compound; case; functional; nonlocal dispersion term of the adsorption energy [eV]
adsorbed HF on a bare α-Al2O3 (0001) surface; coverage 0.73 per nm², reacted: split into F (on Al) and H (on O), 1 F-H bond opened; r2SCAN+rVV10; -0.06